ScRuP (scandium ruthenium phosphide) (space group P-62m), (0001) surface, outermost layer Sc₃P, subsurface Ru₃P₂ by DFT-r2SCAN -> work function 3.88 eV